First-principles data

Formula	Symmetry	Functional	Percentage fall in electron velocity from its maximum on doubling the field [%]	Electron peak velocity v_peak [10⁷ cm/s]	Applied field needed to bring electrons to 90% of their highest drift velocity [kV/cm]	Monte Carlo electron mobility along the field [cm²/Vs]	Electron peak-velocity field [kV/cm]	Average electron energy at 300 kV/cm [eV]
ZnIn2SnO6	R3	ensemble Monte Carlo (on r²SCAN's valleys corrected by HSE06)	31	2.76	220	310	290	1.063